Computed values

Compound & Case & Method & Remark & Result \\
\hline
gaseous SiCpCl & name: chloro(cyclopentadienyl)silicon & B2GP-PLYP-D3(BJ)//ωB97X-D3(BJ) & not checked against measurements & vertical ionization energy 8.92 eV; adiabatic ionization energy 8.11 eV; adiabatic electron affinity (the anion is rearranged) 0.51 eV; anion vertical detachment energy (the anion is rearranged) 1.26 eV \\
cubic ZnSe & Ag$_\text{Zn}$, atoms exchanged with reservoirs of the pure elements & rev-vdW-DF2 with HSE06 band edges & not checked against measurements & formation energy with Fermi level in mid gap 1.76 eV; most stable charge with Fermi level in mid gap -1 e \\